Compound & Symmetry & System & Theory & Volume [Å³/atom] \\
\hline
AlGa3Te6 & R-3 & - & MACE-MPA-0 (machine-learned potential) & 27.4 \\
TaNb3AsP3 & Cm & at p = 20 GPa & r²SCAN & 14.9 \\